{"formula": "dried a-SiO2 with strained, exposed Si atoms and 1.4 free OH groups per nm²", "case": "O atom (in CH3O3S; bonded to S, and to Si of the surface) of reacted MeSO3H (split into CH3O3S (on Si) and H (on O)), adsorbed at an areal density of 0.69/nm²", "xc": "r²SCAN on r²SCAN+rVV10 geometries", "remark": "one small patch, and a learned potential made the glass; the surface is metastable, as it has a lower form; other products may be lower", "Bader charge on O in the ground state [e]": -1.45, "q_Bader(O) with the core hole (hole charge included) [e]": -0.83, "adsorbate's uptake of Bader electrons in response to core ionisation (overstates the charge transfer)": 0.13}
{"formula": "wurtzite GaN", "sg": "P63mc", "case": "interstitial W, charge +3, spin 1/2, about Cs symmetry, nucleus: Ga with 4 N at 1.90 to 1.97 Å, 2.95 Å from the atom with the most spin, mean of 2 alike", "xc": "r²SCAN on HSE06 geometries", "⁶⁹Ga quadrupole coupling constant [MHz]": -23.8, "Voronoi spin population of the atom [electrons]": 0.012}
{"formula": "amorphous Al2O3 with 7.2 OH/nm²", "case": "reaction OH* + tBuCOOH → O2CtBu* + H2O (tBuCOOH = pivalic acid), simulation cell cross-section 1.11 nm²", "xc": "optB88-vdW//r²SCAN+rVV10", "remark": "r2SCAN+rVV10 missed its lab check on barriers; includes a surface proton's move; one patch of a glass that a learned potential made; the slab has a lower form", "surface reaction barrier starting from the adsorbed state [eV]": 0.35}
{"formula": "aminated (001) surface of monoclinic HfO2, with 3.8 bridging NH2 and 3.8 bridging OH per nm²", "case": "etch step *Hf + *OH + HF(g) + NH3(g) → *Hf-F + H2O(g) + NH3(g) (HF turning OH into H2O, with NH3 as the proton's relay), 1.06 nm^2 surface supercell", "xc": "rev-vdW-DF2//r²SCAN+rVV10", "remark": "not checked against measurements; the surface is metastable, as it has a lower form", "co-adsorption energy of both molecules before reaction (negative if bound) [eV]": -1.61}
{"formula": "reaction C2* → 2 C* on Mo(110) precovered with 10.7 O per nm²", "case": "cell cross-section 1.12 nm^2", "xc": "RPBE//rev-vdW-DF2", "remark": "not checked against measurements; the layer rearranges into a higher form than its reference, and a lower one may exist; the layer has a lower arrangement that the search missed", "ΔE_r (each adsorbed species calculated separately) [eV]": -1.47}
{"formula": "gaseous ZrMe", "case": "name: methylzirconium", "xc": "CCSD(T)//ωB97X-D3(BJ)", "remark": "not checked against measurements; spin-contaminated", "vertical electron detachment energy of the anion [eV]": 0.77}
{"formula": "gaseous TaCl", "case": "name: tantalum monochloride", "xc": "r²SCAN-D4//ωB97X-D3(BJ)", "remark": "not checked against measurements; includes a large, rough spin-orbit shift; a ground state's spin is unsure", "ionisation energy (vertical) [eV]": 7.24, "adiabatic ionization potential [eV]": 7.16}
{"formula": "reaction HCOOH* → HCO* + OH* on Ru(10-15) precovered with 0.6 cymene per nm²", "case": "1.69 nm² cell, cymene: p-cymene", "xc": "optB88-vdW//rev-vdW-DF2", "remark": "the same calculation in rev-vdW-DF2 missed its lab check on clean surfaces' barriers; the search may have missed a lower arrangement of the layer; any barrier to entering the layer is left out", "apparent activation energy relative to the gas-phase reactant [eV]": -0.97}
{"formula": "Cl atom transfer from adsorbed SiCl2I to the Si-terminated CoSi2(111) surface, leaving SiClI*", "xc": "r²SCAN+rVV10//rev-vdW-DF2", "remark": "the same calculation in rev-vdW-DF2 missed its lab check", "E_TS − E_IS, with the adsorbed reactant as initial state [eV]": 0.27}
{"formula": "β-silicon nitride", "case": "silicon-site carbon adjacent to silicon-site phosphorus, charge +1, atom: C with 3 N at 1.38 to 1.41 Å, part of the defect", "xc": "DFT-r2SCAN", "ground-state Bader charge of C [e]": 1.56}
{"formula": "gaseous GaCl(OH)2⁻", "case": "doublet, anion of: chlorodihydroxogallium", "xc": "ωB97X-D3(BJ)", "Ga partial atomic charge (Hirshfeld) [e]": 0.18, "Cl partial atomic charge (Hirshfeld) [e]": -0.43, "minimum Hirshfeld charge of any OH ligand [e]": -0.38, "max. Hirshfeld charge per OH ligand [e]": -0.37, "unpaired spin population on gallium from Hirshfeld analysis": 0.73, "unpaired spin population on chlorine from Hirshfeld analysis": 0.10}
{"formula": "amorphous InGaZnO4 cooled from the melt at 270 K/ps", "case": "O atom (bonded to 3 Ga; 2.22 Å from the defect) at an O vacancy holding one H (charge -1; as H on metal; the missing O was bonded to 2 In and 2 Ga; nearest metals Ga at 1.8 Å, Ga at 2.3 Å, In at 2.5 Å, Zn at 3.4 Å and In at 3.5 Å)", "xc": "HSE06 on r²SCAN geometries", "remark": "such values missed their lab check; a learned potential made the glass; the structure isn't a minimum in HSE06; it may ionize in a larger cell; metals trap two of the electrons, and in HSE06 such forms are almost never as stable as charge +1; includes a lasting rearrangement of the glass", "oxygen-17 quadrupolar coupling C_Q [MHz]": 5.32}